First-principles data

Calculations on cubic TaAu$_7$ (space group Im-3m) with DFT (PBE) yield a lowest q = 0 optical phonon frequency ν$_{opt}$ (minus sign if imaginary) of -48.05 cm⁻¹.
With PET-OMat-S (machine-learned potential), we obtain for monoclinic ordered Ta$_{0.5}$Nb$_{0.5}$N (space group Pm) a lowest q = 0 optical phonon frequency ν$_{opt}$ (minus sign if imaginary) of 106.2 cm⁻¹.